Computed values

Within DD-PBE0 on r²SCAN geometries, Cs_i in a-SiCN:H ([H] = 39 at.%) (E$_{F}$ at midgap) (remark: not checked against measurements; the glass is a bond-switching model) is found to have a most stable charge state of 1 e.
Within DFT-r2SCAN, an added K atom in a-LaAlO$_{3}$ (E$_{F}$ at midgap) (remark: not checked against measurements; a learned potential made the glass) is found to have a most stable charge state of 1 e.
C-site S impurity at the basal 90° Shockley partial dislocation with Si core in silicon carbide [P6$_{3}$mc, hexagonal] (4H polytype, Burgers vector 1/3⟨1-100⟩, line along ⟨11-20⟩, glide plane (0001), core structure: glide set, with the double-period reconstruction, one defect per 12.3 Å of line) was studied in HSE06 on r²SCAN geometries (remark: not checked against measurements), where its most stable charge state (at the core, Fermi level at mid-gap) equals 2 e, its most stable charge state (in the bulk, Fermi level at mid-gap) equals 2 e, its transition level above the bulk valence band (+2/0, at the core) equals 2.54 eV, its transition level above the bulk valence band (+2/+1, in the bulk) equals 2.59 eV and its transition level above the bulk valence band (+1/0, in the bulk) equals 2.80 eV.
an interstitial Ge impurity in carbon-doped silicon oxide (SiCOH) with 2 CH3 per 3 Si (E$_{F}$ at midgap) was studied in PBEsol on r²SCAN geometries (remark: not checked against measurements; the glass is a bond-switching model; no lower charge was tried), where its most stable charge state equals 0.00 e.
an extra Na atom in amorphous WO3 (Fermi level at mid-gap) was studied in r²SCAN+rVV10 on r²SCAN geometries (remark: not checked against measurements; a learned potential made the glass), where its most stable charge state equals 1 e.
Within HSE06 on r²SCAN geometries, an extra potassium atom in amorphous SiOₓ where x = 1.5 (E$_{F}$ at midgap) (remark: not checked against measurements; the glass is a bond-switching model) is found to have a most stable charge state of 1 e.
an added Li atom in a-LaAlO$_{3}$ (E$_{F}$ at midgap) was studied in HSE06 on r²SCAN geometries (remark: not checked against measurements; a learned potential made the glass), where its most stable charge state equals 1 e.
an added Na atom in a-TiSi$_{2}$O$_{6}$ (E$_{F}$ at midgap) was studied in PBEsol on r²SCAN geometries (remark: not checked against measurements; a learned potential made the glass), where its most stable charge state equals 1 e.
Within PBEsol on r²SCAN geometries, an added Ru atom in a-Ta$_{2}$O$_{5}$ (E$_{F}$ at midgap) (remark: not checked against measurements; a learned potential made the glass) is found to have a most stable charge state of 3 e.
Within PBEsol on r²SCAN geometries, an added Cu atom in a-LaAlO$_{3}$ (E$_{F}$ at midgap) (remark: not checked against measurements; a learned potential made the glass) is found to have a most stable charge state of 1 e.
Within r²SCAN+rVV10 on r²SCAN geometries, an extra Mg atom in amorphous GeO2 (Fermi level at mid-gap) (remark: not checked against measurements; a learned potential made the glass) is found to have a most stable charge state of 2 e.
an extra Ga atom in organosilicate glass (SiCOH) with two methyl groups to three Si (Fermi level at mid-gap) was studied in DD-PBE0 on r²SCAN geometries (remark: not checked against measurements; the glass is a bond-switching model), where its most stable charge state equals 1 e.
Al_i in a-SiCN:H ([H] = 39 at.%) (E$_{F}$ at midgap) was studied in PBEsol on r²SCAN geometries (remark: not checked against measurements; the glass is a bond-switching model), where its most stable charge state equals 1 e.
Within HSE06 on r²SCAN geometries, vanadium replacing silicon at the Shockley partial of 30° character in silicon [Fd-3m, cubic] (Burgers vector 1/6⟨112⟩, line along ⟨110⟩, glide plane (111), core structure: glide set, with its core atoms paired along the line, one defect per 15.4 Å of line) (remark: not checked against measurements) is found to have a most stable charge state (at the core, Fermi level at mid-gap) of -1 e, a most stable charge state (in the bulk, Fermi level at mid-gap) of -1 e, a transition level above the bulk valence band (0/-1, at the core) of 0.56 eV and a transition level above the bulk valence band (0/-1, in the bulk) of 0.23 eV.
Within PBEsol on r²SCAN geometries, an added Li atom in a-Al$_{2}$SiO$_{5}$ (E$_{F}$ at midgap) (remark: not checked against measurements; a learned potential made the glass) is found to have a most stable charge state of 1 e.
an excess Co atom dissolved in porous OSG (SiCOH) at two methyl groups per three Si (E$_{F}$ at midgap) was studied in DD-PBE0 on r²SCAN geometries (remark: not checked against measurements; the glass is a bond-switching model; a higher charge may be more stable), where its most stable charge state equals 1 e.
an extra antimony atom in fluorosilicate glass (SiOF) with F content of 7% (E$_{F}$ at midgap) was studied in r²SCAN+rVV10 on r²SCAN geometries (remark: not checked against measurements; the glass is a bond-switching model), where its most stable charge state equals 0.00 e.
an extra molybdenum atom in organosilicate glass (SiCOH) with one methyl group per three Si (E$_{F}$ at midgap) was studied in DFT-r2SCAN (remark: not checked against measurements; the glass is a bond-switching model; a higher charge may be more stable), where its most stable charge state equals 1 e.
an extra Zn atom in amorphous In2O3 (Fermi level at mid-gap) was studied in PBEsol on r²SCAN geometries (remark: not checked against measurements; a learned potential made the glass), where its most stable charge state equals 2 e.
Within r²SCAN+rVV10 on r²SCAN geometries, an extra lithium atom in amorphous SiOₓ where x = 1.75 (E$_{F}$ at midgap) (remark: not checked against measurements; the glass is a bond-switching model) is found to have a most stable charge state of 1 e.
an added Sr atom in a-Si$_{3}$N$_{4}$ (E$_{F}$ at midgap) was studied in r²SCAN+rVV10 on r²SCAN geometries (remark: not checked against measurements; a learned potential made the glass; no lower charge was tried; the guest binds to a flaw of the glass in some cells), where its most stable charge state equals 0.00 e.
Within HSE06 on r²SCAN geometries, interstitial Cu at the perfect screw dislocation in germanium [Fd-3m, cubic] (Burgers vector 1/2⟨110⟩, line along ⟨110⟩, core structure: glide set, reconstructed with a double period, one defect per 16.1 Å of line) (remark: not checked against measurements; an electronic state is unsure) is found to have a most stable charge state (at the core, Fermi level 48% of the way up the gap) of 1 e, a most stable charge state (in the bulk, Fermi level 48% of the way up the gap) of 1 e and a transition level above the bulk valence band (+1/-1, at the core) of 0.38 eV.
an added Al atom in a-Al$_{3}$O$_{3}$N (E$_{F}$ at midgap) was studied in PBEsol on r²SCAN geometries (remark: not checked against measurements; a learned potential made the glass), where its most stable charge state equals 3 e.
Within DD-PBE0 on r²SCAN geometries, an extra Cu atom in amorphous Zn2SiO4 (Fermi level at mid-gap) (remark: not checked against measurements; a learned potential made the glass) is found to have a most stable charge state of 2 e.
Within DFT-r2SCAN, an added Mg atom in a-Si$_{2}$N$_{2}$O (E$_{F}$ at midgap) (remark: not checked against measurements; a learned potential made the glass; no lower charge was tried; the guest binds to a flaw of the glass in some cells) is found to have a most stable charge state of 0.00 e.
Within HSE06 on r²SCAN geometries, an interstitial potassium impurity in amorphous hydrogenated silicon-rich nitride (SiN:H, 13% H) (E$_{F}$ at midgap) (remark: not checked against measurements; the glass is a bond-switching model) is found to have a most stable charge state of 1 e.
an extra In atom in porous organosilicate glass (SiCOH) with two methyl groups to three Si (Fermi level at mid-gap) was studied in PBEsol on r²SCAN geometries (remark: not checked against measurements; the glass is a bond-switching model), where its most stable charge state equals 1 e.
an extra Mg atom in amorphous MgAl2O4 (Fermi level at mid-gap) was studied in DD-PBE0 on r²SCAN geometries (remark: not checked against measurements; a learned potential made the glass), where its most stable charge state equals 2 e.
Within HSE06 on r²SCAN geometries, an extra zinc atom in compacted amorphous SiO$_{2}$ (E$_{F}$ at midgap) (remark: not checked against measurements; the glass is a bond-switching model; no lower charge was tried) is found to have a most stable charge state of 0.00 e.
Within DFT-r2SCAN, an added Al atom in a-HfSiO$_{4}$ (E$_{F}$ at midgap) (remark: not checked against measurements; a learned potential made the glass) is found to have a most stable charge state of 3 e.
an extra Ru atom in amorphous AlN (Fermi level at mid-gap) was studied in DD-PBE0 on r²SCAN geometries (remark: not checked against measurements; a learned potential made the glass), where its most stable charge state equals 0.00 e.
Within DD-PBE0 on r²SCAN geometries, an added Ru atom in a-TiO$_{2}$ (E$_{F}$ at midgap) (remark: not checked against measurements; a learned potential made the glass) is found to have a most stable charge state of 4 e.